DFT results

PBEsol run on SmMnGa (No. 129) finished: density of states within about 0.4 eV of the Fermi energy = 3.125 states/eV per atom, spin polarization near the Fermi level = 70.58 %, maximum local spin moment = 5.497 Bohr magnetons